Calculated properties

Q: What does HSEsol give for the Zn(Al)–Zn(Al) pair in corundum (Al2O3) (lowest-energy structure taken separately for each charge) (remark: the supercell may bias an open shell's anisotropy; not checked against measurements)?
A: The slope of the formation energy with tensile biaxial strain in the (001) plane (charge -1, Fermi level at the valence band top) is -345 meV/%, the slope of the formation energy with tensile strain under uniaxial stress along [100] (charge -1, Fermi level at the valence band top, minimum over orientations) is -149 meV/% and the slope of the formation energy with tensile strain under uniaxial stress along [100] (charge -1, Fermi level at the valence band top, maximum over orientations) is -105 meV/%.

Q: What does HSE06 on r²SCAN geometries give for a Zn atom (bonded to 4 O; 3.39 Å from the defect) at an O vacancy (charge +2; the missing O was bonded to 4 Zn; nearest metals Zn at 2.1 Å, Zn at 2.4 Å, Zn at 2.5 Å, Zn at 2.5 Å and Zn at 3.0 Å) in non-crystalline Ga-Zn oxide of metal composition Ga:Zn = 1:5 (remark: such values missed their lab check; a learned potential made the glass)?
A: The quadrupole coupling C_Q of ⁶⁷Zn is 35.0 MHz.

Task: estimate the LAK on r²SCAN geometries result for an O atom (bonded to 3 In and 1 Zn; 3.53 Å from the defect) at an O vacancy holding two H (charge 0; as two H on metals; the missing O was bonded to 1 In, 1 Ga and 1 Zn; nearest metals Ga at 1.7 Å, Zn at 2.0 Å, In at 2.6 Å, Zn at 3.0 Å and In at 3.6 Å) in amorphous InGaZnO4 of low density (5.24 g/cm³) (remark: such values missed their lab check; a learned potential made the glass; includes a lasting rearrangement of the glass).
Answer: quadrupole coupling C_Q of ¹⁷O -2.27 MHz

Q: What does DD-r²SCAN + one-dimensional multiphonon theory with HSE06 coupling give for Be on Si's site next to Mg on Si's site in 4H-SiC in P63mc (on the quasi-cubic site of Si and the quasi-cubic site of Si, net spin 0 μB at charge -2 and 1 μB at charge -3, in a metastable form at charge -3) (remark: the spin is unsure; the pair isn't bound at some charges; from an extrapolated curve; other routes probably dominate; such values missed their lab check badly, and real capture can be far faster)?
A: The direct multiphonon capture cross-section at 300 K (hole capture at charge -3) is 3.6e-19 cm².

Q: What does r²SCAN+rVV10//rev-vdW-DF2 give for CH3OH* → CH3O* + H* on Rh(111) with 2.5 Me-amd per nm² (1.57 nm² cell, Me-amd: N,N'-dimethylacetamidinate) (remark: the same calculation in rev-vdW-DF2 missed its lab check on clean surfaces' barriers; the slab's lower magnetic state isn't used; it binds differently on the clean surface; the clean surface's cell may differ in width)?
A: The energy of the transition state less that on the clean surface, both relative to the gas is -0.16 eV.

Task: estimate the B3LYP-D4/C-PCM with no outer waters result for [Ag(C3H4N2)2]+ in water (linear, singlet, ligand bound by 2 ring N, protonated at ring N ×2; ligand, in any protonation state: imidazole).
Answer: highest harmonic wavenumber 3595 cm-1

Task: estimate the DFT-HSE06 result for the Zn(Ga)–Zr(Ga) pair in beta-Ga2O3 in #12 (charge +1, spin 1/2, on the Ga site with 4 O at a mean 1.84 Å and the Ga site with 6 O at a mean 2.00 Å, about C1 symmetry, nucleus: Zn with 4 O at 1.90 to 1.98 Å, part of the defect, 1.98 Å from the atom with the most spin).
Answer: quadrupole coupling eQVzz/h of ⁶⁷Zn 20.7 MHz, field-gradient asymmetry η 0.66, net spin on the atom (in its Voronoi cell) 0.003 electrons, net s spin on the atom (in its PAW sphere) -0.003 electrons, net p spin on the atom (in its PAW sphere) -0.005 electrons and net d spin on the atom (in its PAW sphere) 0.010 electrons

Task: estimate the PBE0-D3(BJ)//ωB97X-D3(BJ) result for the gas-phase dissociative electron attachment e⁻ + SbCl2(NEtMe) → SbCl2⁻ + NEtMe (remark: not checked against measurements; a ground state's spin is unsure).
Answer: thermochemical threshold energy at 0 K 0.49 eV